Computed values

crystal	symmetry	system	functional	remark	result
BiHgRbBr6	P312, #149	-	MS-PBEl	-	CBM effective mass 1.14 m_e
HfTaPt4	Cmmm	-	LDA	doubtful: it includes the strain energy of another functional's geometry	ΔE_mix vs. I4/mmm HfPt2 and I4/mmm TaPt2 -18.28 meV atom⁻¹
In3RhIr2Mg3	P-62m, #189	-	LDA	-	mean atomic volume 16.8 Å³/atom
CuCs3FrBr3	Amm2, #38	-	r2SCAN	doubtful	orientationally averaged effective hole mass (harmonic average) 2.309 m_e
NiRhSb	P4/nmm, #129	-	PBEsol+DMFT	-	largest screened d-shell local moment in the paramagnetic phase 0.043 μ_B; instantaneous d-shell moment (maximum over sites) 1.131 μ_B; quasi-particle mass in units of the bare band mass 1.188
ordered Sn0.5Ge0.5AsSe	Pnna, #52	-	LDA	-	ΔE_mix vs. Pnna GeAsSe and Pnna SnAsSe 7.404 meV atom⁻¹
Ti2Bi	I4/mmm	+1% biaxial strain in the (100) plane	TPSS	-	electronic DOS in a window of about ±0.2 eV centered on the Fermi energy 1.215 states/eV per atom
AuRbKBr3Cl	Pm, #6	-	r2SCAN	without LO-TO splitting	highest optical phonon frequency at Γ 233 cm⁻¹
Hg3GaNi2Co2	Fmmm, #69	-	rev-vdW-DF2	-	electronic DOS in a window of about ±0.4 eV centered on the Fermi energy 0.956 states/eV per atom; spin polarisation of the electronic states near the Fermi level -30.54 %; highest spin magnetic moment among all atomic sites 0.820 μ_B
ordered BaMg0.75Zn0.25Ge	I-42m, #121	-	r2SCAN+SOC	doubtful: it includes the strain energy of another functional's geometry	ΔE_mix vs. P4/nmm BaMgGe and P4/nmm BaZnGe 7.530 meV atom⁻¹
CoB	Pnma, #62	[001], [010] shear strain component = +4.5%	r2SCAN	-	softest optical mode frequency at q = 0 (negative if unstable) 191.6 cm⁻¹
Cs2CaI4	I4/mmm	+1.6% biaxial strain in the (001) plane, other dimensions held	DD-r2SCANH	-	calculated minimum direct band gap 6.410 eV
BaSrAu	P2/m	-	HSE06	-	mean atomic volume 47.4 Å³/atom
Ru2Ta	P63/mmc, #194	-	PET-OMat-S (machine-learned potential)	-	elastic modulus C44 55.67 GPa; Voigt-Reuss-Hill Poisson ratio ν_VRH 0.371; polycrystalline longitudinal sound velocity 5.033 km/s; polycrystalline transverse sound velocity 2.281 km/s; Debye characteristic temperature from elastic data 308.4 K
Al5CuHf	P4/mmm, #123	-	PBEsol	-	E_f -0.23 eV per atom
Pt3Ru	I4/mmm, #139	-	PET-MAD-S 1.6 (machine-learned potential)	-	mean atomic volume 14.8 Å³/atom